Compound	Symmetry	System	Method	Remark	A$_{iso}$(¹³⁹La) [MHz]	Lanthanum-139 axial hyperfine parameter b (with A∥ = a + 2b) [MHz]
hexagonal La2O3	P-3m1	vacancy of La, charge 0, spin 1/2, about C1 symmetry, nucleus: La with 7 O at 2.27 to 2.86 Å, 3.35 Å from the atom with the most spin	DD-PBE0 on HSE06 geometries	a lower, rearranged state exists; the state is in doubt; the isotropic part lacks core polarization	10.1	10.2